Relaxed structures from a DFT study of C on Se's site in Ge4SeS3 (P-1)

They can include metastable forms and reference structures, such as a clean host or a free molecule. Learned potentials proposed many of the starting structures, and made any amorphous part.

A periodic cell (CGe32S24Se7, charge -2), relaxed in r2SCAN+rVV10:
64
Lattice="2.3529 -11.3034 -0.0003 -11.5463 -0.0593 -0.0006 -3.515 2.8268 -10.6645" pbc="T T T"
Ge -6.907 -7.406 -9.379
Ge -4.612 -4.541 -9.41
Ge -8.062 -1.743 -9.397
Ge -2.276 -1.731 -9.355
Ge -11.498 1.032 -9.379
Ge -10.319 -4.652 -9.302
Ge -5.687 1.076 -9.283
S -9.273 -7.872 -9.068
S -10.437 -2.201 -9.064
S -13.862 0.612 -9.05
S -8.114 0.678 -9.052
S -3.37 -7.828 -8.986
S -12.673 -5.145 -8.989
S -6.983 -4.984 -9.018
S -4.658 -2.135 -9.013
Ge -0.88 -7.566 -8.872
S -9.853 -5.034 -6.975
S -4.015 -5.009 -7.01
S -10.955 0.612 -7
S -5.178 0.709 -6.951
C -0.402 -7.93 -6.923
Se -6.449 -7.782 -6.897
Se -7.555 -2.127 -6.895
Se -1.783 -2.08 -6.866
Ge -3.928 -7.403 -6.71
Ge -1.657 -4.619 -6.718
Ge -10.803 -1.784 -6.696
Ge -8.591 0.998 -6.686
Ge -9.947 -7.564 -6.639
Ge -7.496 -4.678 -6.636
Ge -5.026 -1.68 -6.638
Ge -2.739 1.329 -6.63
Ge -1.422 -7.115 -5.351
Ge -9.92 -9.536 -3.972
Ge -4.113 -9.471 -3.993
Ge -7.673 -6.74 -3.969
Ge -11.132 -3.895 -3.954
Ge -5.295 -3.869 -3.934
Ge -8.899 -1.095 -3.925
Ge -3.123 -1.084 -3.925
S -1.751 -9.24 -3.821
Se -10.87 -6.389 -3.85
Se -5.148 -6.371 -3.678
Se -12.151 -0.744 -3.679
Se -6.4 -0.716 -3.719
S -7.553 -9.152 -3.64
S -8.748 -3.487 -3.642
S -2.946 -3.496 -3.613
S -4.586 -9.157 -1.595
S 1.114 -9.117 -1.621
S -8.111 -6.317 -1.582
S -5.82 -3.5 -1.564
S -0.02 -3.521 -1.567
S -9.265 -0.671 -1.557
S -3.521 -0.631 -1.555
Ge -1.291 -9.461 -1.457
S -2.302 -6.309 -1.543
Ge 1.01 -6.711 -1.354
Ge -6.985 -9.543 -1.272
Ge -8.214 -3.913 -1.289
Ge -4.588 -6.719 -1.179
Ge -2.424 -3.984 -1.239
Ge -11.634 -1.153 -1.17
Ge -5.876 -1.075 -1.228

A periodic cell (CGe32S24Se7), relaxed in r2SCAN+rVV10:
64
Lattice="2.3529 -11.3034 -0.0003 -11.5463 -0.0593 -0.0006 -3.515 2.8268 -10.6645" pbc="T T T"
Ge -4.865 -4.335 -9.895
Ge -6.841 -7.401 -9.351
Ge -8.065 -1.756 -9.367
Ge -10.318 -4.69 -9.254
Ge -2.267 -1.788 -9.33
Ge -11.401 0.964 -9.319
Ge -5.659 1.054 -9.259
S -7.083 -4.995 -9.066
S -4.676 -2.043 -9.064
S -9.169 -7.926 -9.005
S -10.437 -2.24 -9.028
S -13.778 0.56 -9.011
S -8.075 0.672 -9.017
Ge -12.396 -7.649 -8.883
S -12.667 -5.191 -8.872
S -3.306 -7.849 -8.83
S -4.055 -4.98 -6.996
S -5.1 0.675 -6.952
C -0.312 -8.006 -6.927
S -9.824 -5.086 -6.935
Se -7.557 -2.14 -6.877
S -10.885 0.574 -6.944
Se -6.301 -7.787 -6.825
Se -1.769 -2.185 -6.804
Ge -1.798 -4.68 -6.669
Ge -10.758 -1.843 -6.66
Ge -5.012 -1.734 -6.659
Ge -9.861 -7.571 -6.614
Ge -3.877 -7.24 -6.648
Ge -7.457 -4.686 -6.645
Ge -8.509 0.95 -6.647
Ge -2.694 1.235 -6.63
Ge -1.326 -7.228 -5.44
Ge -9.87 -9.563 -3.992
Ge -4.139 -9.424 -4.043
Ge -7.614 -6.789 -4.002
Ge -11.209 -3.872 -3.964
S -1.768 -9.104 -3.916
Se -11.076 -6.402 -3.864
Ge -5.322 -3.837 -3.909
Ge -8.917 -1.09 -3.937
Ge -3.085 -1.109 -3.932
Se -6.391 -0.66 -3.762
S -8.813 -3.512 -3.669
Se -12.121 -0.767 -3.668
S -7.513 -9.189 -3.635
Se -5.13 -6.333 -3.608
S -2.959 -3.517 -3.554
S -4.557 -9.158 -1.64
S 1.141 -9.131 -1.612
S -8.186 -6.332 -1.64
S -5.874 -3.457 -1.57
S -0.037 -3.524 -1.575
S -9.226 -0.699 -1.555
S -3.536 -0.542 -1.582
Ge -1.248 -9.423 -1.473
S -2.345 -6.289 -1.395
Ge -6.949 -9.577 -1.27
Ge 1.011 -6.749 -1.33
Ge -8.274 -3.9 -1.316
Ge -5.912 -1.014 -1.261
Ge -2.437 -3.878 -1.183
Ge -11.596 -1.151 -1.155
Ge -4.688 -6.751 -1.107

A periodic cell (CGe32S24Se7, charge -1, atomic moments summing to 0.7 μB), relaxed in r2SCAN+rVV10 with forces of up to 0.30 eV/Å left:
64
Lattice="2.3529 -11.3034 -0.0003 -11.5463 -0.0593 -0.0006 -3.515 2.8268 -10.6645" pbc="T T T"
Ge -4.708 -4.465 -9.561
Ge -6.864 -7.408 -9.366
Ge -2.276 -1.757 -9.351
Ge -8.07 -1.749 -9.388
Ge -11.447 1.003 -9.365
Ge -10.326 -4.675 -9.276
Ge -5.667 1.088 -9.274
S -9.22 -7.89 -9.057
S -13.824 0.59 -9.051
S -7.028 -4.992 -9.026
S -10.446 -2.227 -9.049
S -4.674 -2.091 -9.023
S -8.087 0.678 -9.037
S -3.328 -7.82 -8.883
Ge -12.399 -7.639 -8.89
S -12.672 -5.174 -8.907
S -9.835 -5.066 -6.955
S -4.052 -4.974 -7.019
S -10.931 0.597 -6.98
S -5.14 0.695 -6.957
C -0.337 -7.984 -6.945
Se -6.382 -7.772 -6.86
Se -7.563 -2.125 -6.892
Se -1.79 -2.114 -6.848
Ge -3.908 -7.305 -6.651
Ge -1.737 -4.635 -6.665
Ge -10.796 -1.808 -6.683
Ge -8.563 0.987 -6.674
Ge -9.888 -7.57 -6.647
Ge -7.479 -4.672 -6.629
Ge -5.027 -1.704 -6.636
Ge -2.719 1.268 -6.65
Ge -1.356 -7.196 -5.384
Ge -9.89 -9.556 -3.989
Ge -4.146 -9.444 -4.038
Ge -7.634 -6.758 -3.988
Ge -11.18 -3.871 -3.965
S -1.768 -9.171 -3.902
Se -10.977 -6.388 -3.872
Ge -5.315 -3.853 -3.919
Ge -8.922 -1.08 -3.948
Ge -3.106 -1.105 -3.928
Se -6.408 -0.686 -3.759
S -8.787 -3.487 -3.677
Se -12.143 -0.761 -3.668
S -7.527 -9.167 -3.64
Se -5.131 -6.352 -3.642
S -2.958 -3.512 -3.581
S -4.576 -9.159 -1.631
S 1.104 -9.109 -1.644
S -8.176 -6.32 -1.62
S -5.864 -3.46 -1.576
S -0.024 -3.526 -1.57
S -9.241 -0.696 -1.567
S -3.546 -0.559 -1.583
Ge -1.296 -9.408 -1.49
S -2.311 -6.302 -1.451
Ge 0.975 -6.712 -1.364
Ge -6.969 -9.573 -1.269
Ge -8.264 -3.905 -1.323
Ge -5.909 -1.023 -1.26
Ge -2.427 -3.943 -1.2
Ge -11.611 -1.156 -1.151
Ge -4.621 -6.739 -1.129

A periodic cell (CGe32S24Se7, charge +2), relaxed in r2SCAN+rVV10 with forces of up to 0.12 eV/Å left:
64
Lattice="2.3529 -11.3034 -0.0003 -11.5463 -0.0593 -0.0006 -3.515 2.8268 -10.6645" pbc="T T T"
Ge -7.121 -7.233 -9.835
Ge -12.007 -7.302 -9.662
Ge -2.2 -1.863 -9.416
Ge -7.986 -1.739 -9.366
Ge -11.538 1.005 -9.389
Ge -4.486 -4.658 -9.341
S -6.933 -4.889 -9.176
Ge -10.085 -4.594 -9.248
S -13.87 0.478 -9.2
Ge -5.787 0.88 -9.204
S -12.467 -5.081 -9.075
S -4.56 -2.243 -9.08
S -9.558 -7.839 -8.958
S -10.319 -2.226 -9.018
S -8.157 0.655 -9.021
S -3.148 -8.049 -8.679
C -1.51 -8.223 -8.332
Ge -3.057 1.65 -7.161
Se -6.567 -7.732 -7.106
S -11.041 0.609 -7.029
S -9.603 -5.053 -6.887
S -3.997 -4.951 -6.926
Se -1.69 -2.232 -6.923
Se -7.418 -2.1 -6.894
S -5.171 0.548 -6.922
Ge -1.567 -4.774 -6.691
Ge -7.252 -4.588 -6.713
Ge -10.763 -1.772 -6.659
Ge -4.872 -1.833 -6.675
Ge -8.704 1.053 -6.671
Ge -9.236 -7.415 -6.547
Ge -4.262 -7.179 -6.013
Ge -9.99 -9.571 -3.95
Ge -7.773 -6.754 -3.956
Ge -11.098 -3.886 -3.957
Ge -5.294 -3.811 -3.986
Ge -8.874 -1.066 -3.967
Ge -3.044 -1.132 -3.98
Ge -4.05 -9.552 -3.917
Ge -1.912 -6.796 -3.863
S -7.591 -9.148 -3.721
Se -10.975 -6.447 -3.725
Se -5.261 -6.353 -3.7
S -8.724 -3.474 -3.662
S -2.913 -3.534 -3.67
Se -12.091 -0.797 -3.75
Se -6.337 -0.732 -3.742
S -1.705 -9.194 -3.604
S -8.102 -6.316 -1.628
S -5.798 -3.515 -1.615
S -0.006 -3.508 -1.602
S -3.445 -0.734 -1.587
S -9.253 -0.626 -1.592
S -4.572 -9.175 -1.503
S 1.166 -9.199 -1.526
S -2.247 -6.349 -1.535
Ge -7.04 -9.531 -1.388
Ge -1.2 -9.657 -1.277
Ge -8.201 -3.88 -1.333
Ge -2.386 -3.877 -1.296
Ge -5.825 -1.125 -1.263
Ge -10.453 -6.807 -1.228
Ge -11.627 -1.135 -1.236
Ge -4.567 -6.761 -1.045

A periodic cell (CGe32S24Se7, charge +1, atomic moments summing to 0.7 μB), relaxed in r2SCAN+rVV10:
64
Lattice="2.3529 -11.3034 -0.0003 -11.5463 -0.0593 -0.0006 -3.515 2.8268 -10.6645" pbc="T T T"
Ge -4.868 -4.339 -9.926
Ge -6.842 -7.4 -9.365
Ge -8.04 -1.765 -9.358
Ge -10.295 -4.707 -9.257
Ge -2.262 -1.804 -9.347
Ge -11.394 0.961 -9.313
Ge -5.648 1.043 -9.262
S -7.084 -4.996 -9.077
S -4.664 -2.048 -9.063
S -9.166 -7.941 -8.957
S -10.41 -2.256 -9.012
S -8.047 0.662 -8.994
Ge -0.857 -7.594 -8.878
S -12.659 -5.201 -8.881
S -13.756 0.545 -8.949
S -3.294 -7.859 -8.843
S -4.054 -4.988 -7.008
S -10.864 0.549 -6.955
C -0.312 -8.016 -6.916
S -9.809 -5.107 -6.928
Se -7.515 -2.154 -6.88
S -5.066 0.659 -6.946
Se -6.289 -7.806 -6.836
Se -1.741 -2.204 -6.828
Ge -7.432 -4.707 -6.652
Ge -1.803 -4.689 -6.682
Ge -10.733 -1.867 -6.653
Ge -4.976 -1.761 -6.665
Ge -9.865 -7.571 -6.602
Ge -3.878 -7.241 -6.649
Ge -8.495 0.938 -6.623
Ge -2.71 1.235 -6.628
Ge -1.342 -7.22 -5.423
Ge -9.874 -9.551 -4.001
Ge -4.171 -9.422 -4.027
Ge -7.617 -6.771 -4.002
Ge -11.215 -3.867 -3.968
S -1.8 -9.091 -3.901
Se -11.086 -6.396 -3.86
Ge -5.324 -3.824 -3.923
Ge -8.928 -1.091 -3.942
Ge -3.091 -1.088 -3.941
S -8.829 -3.508 -3.673
Se -6.41 -0.656 -3.749
S -7.523 -9.178 -3.635
Se -5.128 -6.322 -3.623
S -2.967 -3.49 -3.563
Se -12.135 -0.752 -3.647
S -4.588 -9.154 -1.626
S 1.124 -9.118 -1.639
S -8.186 -6.326 -1.642
S -5.879 -3.453 -1.583
S -0.047 -3.487 -1.566
S -9.251 -0.688 -1.556
S -3.556 -0.532 -1.606
Ge -1.264 -9.41 -1.475
S -2.351 -6.272 -1.4
Ge -6.979 -9.565 -1.274
Ge 1.013 -6.737 -1.332
Ge -8.273 -3.894 -1.322
Ge -5.926 -1.018 -1.26
Ge -2.445 -3.86 -1.184
Ge -4.699 -6.737 -1.117
Ge -11.613 -1.128 -1.149

A periodic cell (CGe32S24Se7), relaxed in r2SCAN+rVV10 with forces of up to 0.32 eV/Å left:
64
Lattice="2.3529 -11.3034 -0.0003 -11.5463 -0.0593 -0.0006 -3.515 2.8268 -10.6645" pbc="T T T"
Ge -6.683 -7.446 -9.409
Ge -10.497 -4.59 -9.387
Ge -2.124 -2.253 -9.418
Ge -7.991 -1.813 -9.421
Ge -4.597 -4.714 -9.282
Ge -11.491 1.082 -9.345
Ge -5.534 0.975 -9.238
S -9.002 -7.878 -9.122
Ge -12.364 -7.61 -9.095
S -6.993 -5.074 -9.056
S -12.94 -4.672 -9.069
S -4.534 -2.323 -9.092
S -10.375 -2.177 -9.092
S -7.991 0.602 -9.086
S -3.214 -7.931 -8.993
S -13.814 1.41 -8.612
C -11.636 -8.53 -7.41
S -10.021 -5.145 -7.091
S -10.858 0.647 -7.028
Se -6.187 -7.842 -6.929
S -4.086 -5.014 -6.935
Se -7.494 -2.232 -6.944
Se -1.769 -1.933 -6.88
S -5.189 0.586 -6.896
Ge -9.802 -7.691 -6.811
Ge -3.713 -7.419 -6.668
Ge -7.628 -4.788 -6.715
Ge -10.758 -1.76 -6.72
Ge -4.95 -1.839 -6.705
Ge -8.462 0.929 -6.728
Ge -1.717 -4.485 -6.636
Ge -2.98 1.405 -6.044
Ge -9.9 -9.526 -4
Ge -4.251 -9.532 -4.014
Ge -7.704 -6.815 -4.02
Ge -11.104 -3.878 -3.999
Ge -5.342 -3.877 -3.996
Ge -8.874 -1.143 -3.974
Ge -3.133 -1.058 -3.99
Ge -2.02 -6.604 -3.946
S -1.848 -9.044 -3.773
Se -11.005 -6.412 -3.809
Se -12.163 -0.738 -3.791
S -7.53 -9.209 -3.691
Se -5.19 -6.405 -3.732
S -8.727 -3.548 -3.707
S -2.963 -3.485 -3.698
Se -6.378 -0.746 -3.711
S -4.614 -9.195 -1.647
S 1.121 -9.131 -1.637
S -8.121 -6.371 -1.64
S -2.34 -6.29 -1.571
S -5.796 -3.535 -1.623
S -0.053 -3.464 -1.63
S -9.29 -0.73 -1.602
S -3.486 -0.614 -1.614
Ge -1.262 -9.515 -1.362
Ge -7.03 -9.605 -1.309
Ge -10.482 -6.778 -1.348
Ge -8.215 -3.934 -1.337
Ge -2.438 -3.86 -1.33
Ge -11.685 -1.107 -1.311
Ge -4.715 -6.783 -1.236
Ge -5.849 -1.122 -1.229

A periodic cell (CGe32S24Se7), relaxed in r2SCAN+rVV10 with forces of up to 0.11 eV/Å left:
64
Lattice="2.3529 -11.3034 -0.0003 -11.5463 -0.0593 -0.0006 -3.515 2.8268 -10.6645" pbc="T T T"
Ge -6.81 -7.455 -9.418
Ge -7.998 -1.825 -9.411
Ge -2.229 -1.799 -9.406
Ge -11.395 0.958 -9.367
Ge -10.25 -4.696 -9.335
Ge -4.565 -4.591 -9.341
Ge -5.62 0.986 -9.324
S -10.388 -2.267 -9.095
S -4.629 -2.168 -9.061
S -13.773 0.527 -9.068
S -8.028 0.605 -9.088
S -9.125 -7.934 -9.038
S -3.336 -7.848 -8.99
S -12.684 -5.14 -8.998
S -6.948 -5.036 -9.043
Ge -1.133 -7.349 -8.72
C -11.728 -8.163 -7.328
S -9.834 -5.086 -7.012
S -4.038 -4.988 -6.961
S -10.875 0.554 -7.018
S -5.13 0.685 -7.005
Se -6.317 -7.845 -6.929
Se -7.508 -2.185 -6.916
Se -1.734 -2.138 -6.914
Ge -2.713 1.281 -6.769
Ge -9.903 -7.572 -6.743
Ge -7.457 -4.736 -6.669
Ge -10.748 -1.851 -6.718
Ge -4.975 -1.723 -6.683
Ge -8.499 0.929 -6.718
Ge -3.872 -7.379 -6.576
Ge -1.669 -4.637 -6.593
Ge -9.901 -9.572 -4.019
Ge -4.161 -9.531 -3.964
Ge -7.712 -6.8 -3.962
Ge -11.076 -3.912 -3.957
Ge -5.299 -3.877 -3.971
Ge -8.837 -1.158 -3.981
Ge -3.058 -1.091 -3.981
Ge -1.954 -6.72 -3.91
Se -10.97 -6.45 -3.77
S -7.524 -9.199 -3.664
S -1.793 -9.122 -3.693
Se -5.18 -6.405 -3.735
S -8.7 -3.564 -3.663
S -2.922 -3.507 -3.663
Se -12.095 -0.796 -3.746
Se -6.33 -0.749 -3.745
S -4.647 -9.197 -1.589
S 1.148 -9.168 -1.634
S -8.088 -6.391 -1.583
S -5.777 -3.543 -1.603
S -0.006 -3.503 -1.578
S -9.22 -0.736 -1.617
S -3.457 -0.66 -1.605
S -2.311 -6.324 -1.535
Ge -7.041 -9.629 -1.311
Ge -1.225 -9.548 -1.343
Ge -10.467 -6.826 -1.283
Ge -8.173 -3.963 -1.301
Ge -2.403 -3.887 -1.294
Ge -11.602 -1.135 -1.251
Ge -4.694 -6.778 -1.231
Ge -5.824 -1.118 -1.249

A periodic cell (CGe72S54Se17, charge -2), relaxed in r2SCAN+rVV10:
144
Lattice="6.8548 8.5378 -10.6638 6.9353 8.5062 10.6651 10.3842 -8.4173 -10.6642" pbc="T T T"
Ge 17.575 1.012 -19.556
Ge 14.52 1.153 -17.39
Ge 17.014 1.446 -16.052
Ge 14.325 -0.913 -14.693
Ge 18.868 4.741 -14.666
Ge 13.13 4.713 -14.64
Se 13.297 2.201 -14.4
S 15.476 5.086 -14.321
S 21.249 5.156 -14.34
S 11.495 -3.427 -12.254
S 13.844 -0.608 -12.301
S 10.329 2.231 -12.267
S 16.112 2.253 -12.288
S 12.608 5.048 -12.268
S 18.398 5.04 -12.285
Ge 11.457 -0.99 -11.987
Ge 10.225 4.644 -11.979
Ge 13.84 1.831 -11.891
Ge 15.999 4.568 -11.938
Ge 18.317 7.45 -11.918
Ge 12.541 7.461 -11.921
Ge 17.369 1.204 -9.453
Ge 9.322 -1.682 -9.419
Ge 15.07 -1.656 -9.436
Ge 11.659 1.132 -9.381
Ge 8.148 4.003 -9.412
Ge 13.913 3.991 -9.444
Ge 19.684 4.043 -9.431
Ge 10.444 6.808 -9.411
Ge 16.238 6.809 -9.381
Ge 12.806 -4.544 -9.326
Ge 22.04 6.865 -9.319
S 12.698 -2.088 -9.094
S 9.259 0.73 -9.09
S 15.003 0.766 -9.077
S 11.541 3.552 -9.097
S 17.301 3.612 -9.086
S 8.083 6.407 -9.08
S 13.853 6.408 -9.087
S 19.622 6.455 -9.084
S 10.333 9.197 -9.081
S 16.127 9.241 -9.094
S 10.457 -5.034 -9
S 22.027 9.262 -9.002
S 7.577 -4.975 -7
S 6.393 0.697 -7.017
S 12.172 0.72 -7.008
S 5.214 6.395 -6.996
S 10.989 6.363 -7.031
S 16.756 6.388 -7.011
Se 9.794 -2.042 -6.927
Se 8.624 3.589 -6.937
Se 14.397 3.598 -6.944
C 7.655 9.048 -6.941
Se 13.203 9.252 -6.931
Se 18.936 9.282 -6.924
Ge 9.945 -4.578 -6.725
Ge 6.527 -1.703 -6.723
Ge 12.316 -1.684 -6.725
Ge 8.769 1.063 -6.72
Ge 14.542 1.075 -6.703
Ge 5.381 4.009 -6.709
Ge 11.127 3.97 -6.729
Ge 16.903 3.986 -6.715
Ge 13.35 6.726 -6.719
Ge 19.127 6.747 -6.717
Ge 7.645 7.001 -6.666
Ge 9.655 9.493 -6.67
Ge 15.709 9.643 -6.722
Ge 8.463 -1.069 -3.953
Ge 5.049 1.855 -3.962
Ge 10.823 1.874 -3.96
Ge 16.603 1.911 -3.963
Ge 7.252 4.649 -3.976
Ge 13.055 4.655 -3.957
Ge 18.831 4.656 -3.954
Ge 9.653 7.541 -4.017
Ge 15.449 7.58 -3.97
Ge 11.845 10.336 -3.997
Ge 17.729 10.338 -3.97
Ge 14.252 13.226 -3.963
Ge 14.254 -0.993 -3.949
S 6.303 7.729 -3.863
Se 8.723 10.662 -3.876
Se 4.004 4.954 -3.754
Se 9.778 5.019 -3.754
Se 14.396 10.704 -3.751
Se 5.2 -0.676 -3.746
Se 10.973 -0.652 -3.732
S 7.414 2.216 -3.665
S 13.194 2.252 -3.657
Se 15.565 5.045 -3.738
S 12.016 7.915 -3.696
S 17.823 7.922 -3.668
S 16.626 13.584 -3.672
S 18.969 2.262 -3.647
S 9.129 7.881 -1.659
S 2.301 -0.667 -1.587
S 8.055 -0.621 -1.591
S 13.836 -0.593 -1.581
S 4.561 2.164 -1.593
S 10.326 2.21 -1.598
S 16.119 2.223 -1.598
S 6.863 5.044 -1.603
S 12.637 5.073 -1.596
S 14.93 7.891 -1.61
S 11.454 10.723 -1.61
S 13.766 13.534 -1.594
Ge 6.725 7.525 -1.497
Ge 9.027 10.29 -1.373
Ge 2.178 1.752 -1.266
Ge 7.926 1.802 -1.316
Ge 13.739 1.826 -1.303
Ge 4.501 4.593 -1.263
Ge 10.255 4.63 -1.269
Ge 16.058 4.634 -1.254
Ge 12.533 7.505 -1.341
Ge 14.883 10.319 -1.276
Ge 11.369 13.132 -1.317
Ge 13.719 15.949 -1.197
Ge 11.644 1.137 1.244
Ge 10.455 6.812 1.228
Ge 5.84 1.097 1.26
Ge 8.173 3.937 1.291
Ge 13.991 3.949 1.303
Ge 12.804 9.642 1.292
S 5.79 3.517 1.599
S 11.596 3.557 1.589
S 8.082 6.365 1.566
S 13.878 6.379 1.578
S 10.412 9.228 1.576
S 12.704 12.063 1.585
S 8.714 3.515 3.648
S 7.541 9.175 3.611
S 2.891 3.476 3.663
Se 5.166 6.361 3.718
Se 10.95 6.408 3.713
Se 9.792 12.069 3.72
Ge 7.674 6.778 3.931
Ge 9.903 9.537 3.941
Ge 5.251 3.808 3.969
Ge 11.082 3.879 3.954
Ge 9.626 7.446 6.71
Se 6.37 7.811 6.951

A periodic cell (CGe72S54Se17), relaxed in r2SCAN+rVV10:
144
Lattice="6.8548 8.5378 -10.6638 6.9353 8.5062 10.6651 10.3842 -8.4173 -10.6642" pbc="T T T"
Ge 17.593 0.992 -19.606
Ge 14.538 1.281 -17.355
Ge 17.105 1.342 -16.126
Ge 14.261 -0.83 -14.748
Ge 18.752 4.789 -14.695
S 16.638 -0.504 -14.642
Se 18.924 2.247 -14.626
Ge 13.071 4.763 -14.616
Se 14.394 -3.369 -14.482
Se 13.258 2.251 -14.389
S 21.139 5.137 -14.404
S 15.425 5.107 -14.312
S 13.847 -0.579 -12.361
S 11.504 -3.421 -12.275
S 10.304 2.246 -12.268
S 16.085 2.279 -12.283
S 18.363 5.04 -12.313
S 12.556 5.083 -12.256
Ge 11.459 -0.983 -12.008
Ge 10.171 4.666 -11.988
Ge 13.818 1.851 -11.888
Ge 15.962 4.591 -11.931
Ge 12.508 7.497 -11.928
Ge 18.311 7.453 -11.929
Ge 17.342 1.225 -9.456
Ge 9.308 -1.702 -9.431
Ge 15.074 -1.651 -9.436
Ge 11.654 1.115 -9.371
Ge 8.137 3.976 -9.432
Ge 13.908 3.995 -9.44
Ge 19.68 4.041 -9.434
Ge 10.477 6.784 -9.414
Ge 16.266 6.812 -9.371
Ge 12.821 -4.548 -9.342
Ge 22.054 6.847 -9.332
S 12.7 -2.105 -9.096
S 9.253 0.698 -9.078
S 14.982 0.77 -9.085
S 11.531 3.539 -9.088
S 17.291 3.63 -9.082
S 8.103 6.387 -9.103
S 13.874 6.417 -9.087
S 19.644 6.459 -9.089
S 10.346 9.187 -9.087
S 16.17 9.248 -9.068
S 10.475 -5.072 -8.926
S 22.063 9.247 -8.895
S 7.522 -4.929 -7.017
Se 15.538 -2.061 -6.956
S 6.364 0.715 -7.032
S 12.158 0.689 -6.998
S 5.269 6.369 -7.022
S 11.004 6.357 -7.035
S 16.787 6.406 -6.996
C 7.709 8.995 -6.976
Se 13.224 9.261 -6.951
Se 9.792 -2.118 -6.905
Se 8.616 3.579 -6.943
Se 14.393 3.604 -6.943
Se 19.035 9.298 -6.893
Ge 9.841 -4.605 -6.713
Ge 6.49 -1.678 -6.712
Ge 12.332 -1.712 -6.725
Ge 8.741 1.058 -6.711
Ge 14.535 1.073 -6.705
Ge 5.392 3.969 -6.727
Ge 11.13 3.958 -6.728
Ge 16.902 3.992 -6.707
Ge 13.371 6.726 -6.726
Ge 19.163 6.73 -6.716
Ge 7.665 6.923 -6.722
Ge 9.718 9.506 -6.705
Ge 15.716 9.674 -6.708
Ge 9.691 7.507 -4.059
Ge 11.886 10.293 -4.061
Ge 8.436 -1.049 -3.952
Ge 14.205 -0.986 -3.984
Ge 5.038 1.885 -3.972
Ge 10.817 1.869 -3.962
Ge 16.591 1.918 -3.968
Ge 7.295 4.622 -4.044
Ge 13.062 4.648 -3.968
Ge 18.818 4.691 -3.986
Ge 15.447 7.582 -3.974
Ge 17.7 10.355 -3.972
Ge 14.217 13.226 -3.983
Se 5.173 -0.645 -3.756
Se 16.718 -0.618 -3.763
Se 9.812 4.993 -3.766
Se 15.571 5.042 -3.757
Se 14.385 10.692 -3.76
Se 10.958 -0.663 -3.738
S 7.416 2.23 -3.678
S 13.194 2.244 -3.676
S 18.968 2.291 -3.688
S 12.043 7.887 -3.707
S 17.823 7.937 -3.676
S 16.588 13.595 -3.684
S 6.847 5.134 -1.689
S 9.116 7.89 -1.697
S 11.349 10.728 -1.696
S 2.272 -0.645 -1.612
S 8.036 -0.603 -1.592
S 13.834 -0.597 -1.603
S 4.542 2.231 -1.62
S 10.329 2.193 -1.593
S 16.112 2.226 -1.595
S 12.656 5.058 -1.595
S 14.946 7.888 -1.605
S 13.693 13.53 -1.627
Ge 6.733 7.578 -1.502
Ge 8.965 10.276 -1.382
Ge 11.283 13.136 -1.376
Ge 2.154 1.786 -1.313
Ge 7.923 1.811 -1.321
Ge 13.726 1.823 -1.334
Ge 10.268 4.61 -1.267
Ge 16.061 4.642 -1.283
Ge 4.484 4.669 -1.32
Ge 12.553 7.493 -1.336
Ge 14.873 10.313 -1.273
Ge 13.676 15.956 -1.259
Ge 5.856 1.113 1.235
Ge 11.673 1.154 1.241
Ge 13.932 4.002 1.206
Ge 10.442 6.821 1.212
Ge 8.176 3.954 1.277
Ge 12.782 9.639 1.269
S 8.068 6.379 1.547
S 10.39 9.234 1.543
S 5.788 3.53 1.566
S 11.571 3.569 1.566
S 13.858 6.402 1.569
S 12.688 12.06 1.562
S 2.921 3.435 3.638
S 8.701 3.539 3.64
S 7.526 9.191 3.592
Se 10.924 6.428 3.703
Se 9.794 12.082 3.709
Ge 5.29 3.802 3.943
Ge 7.662 6.796 3.917
Ge 9.892 9.543 3.916
Ge 11.063 3.905 3.951
Ge 9.597 7.463 6.692

A periodic cell (CGe32S24Se7), relaxed in r2SCAN+rVV10 with forces of up to 0.25 eV/Å left:
64
Lattice="2.3529 -11.3034 -0.0003 -11.5463 -0.0593 -0.0006 -3.515 2.8268 -10.6645" pbc="T T T"
Ge -6.973 -7.355 -9.486
Ge -12.416 -7.353 -9.418
Ge -7.987 -1.759 -9.37
Ge -2.224 -1.725 -9.399
Ge -11.569 1.021 -9.432
Ge -10.12 -4.654 -9.293
Ge -4.413 -4.72 -9.323
Ge -5.717 0.801 -9.324
S -9.386 -7.858 -9.09
S -12.537 -4.96 -9.089
S -6.853 -4.952 -9.079
S -4.561 -2.311 -9.059
S -13.936 0.643 -9.147
S -8.115 0.666 -9.065
S -10.317 -2.263 -9.03
S -3.216 -8.124 -8.86
C -1.742 -7.971 -7.735
S -10.994 0.597 -7.059
Se -6.619 -7.716 -6.954
S -3.79 -5.104 -6.975
S -5.18 0.497 -6.996
Ge -3.116 1.712 -6.96
S -9.581 -5.123 -6.937
Se -7.453 -2.113 -6.892
Se -1.717 -2.066 -6.91
Ge -9.212 -7.535 -6.681
Ge -7.259 -4.629 -6.683
Ge -1.467 -4.603 -6.737
Ge -4.918 -1.857 -6.68
Ge -10.764 -1.761 -6.681
Ge -8.669 1.082 -6.711
Ge -3.267 -7.422 -6.443
Ge -9.949 -9.546 -3.993
Ge -11.121 -3.869 -3.952
Ge -5.314 -3.871 -3.951
Ge -3.08 -1.1 -3.958
Ge -4.196 -9.514 -3.942
Ge -7.707 -6.783 -3.949
Ge -1.924 -6.766 -3.927
Ge -8.883 -1.091 -3.945
Se -10.997 -6.423 -3.776
S -7.558 -9.176 -3.674
S -1.789 -9.159 -3.691
Se -5.213 -6.4 -3.715
S -8.743 -3.497 -3.657
S -2.929 -3.512 -3.661
Se -12.124 -0.769 -3.723
Se -6.365 -0.733 -3.722
S 1.117 -9.138 -1.608
S -8.123 -6.333 -1.617
S -2.322 -6.323 -1.604
S -5.813 -3.518 -1.588
S -0.037 -3.504 -1.584
S -9.263 -0.667 -1.568
S -3.48 -0.668 -1.578
S -4.603 -9.177 -1.541
Ge -7.032 -9.555 -1.31
Ge -1.258 -9.555 -1.34
Ge 1.05 -6.726 -1.276
Ge -8.21 -3.912 -1.316
Ge -2.42 -3.891 -1.302
Ge -4.699 -6.755 -1.22
Ge -11.639 -1.128 -1.201
Ge -5.864 -1.102 -1.236
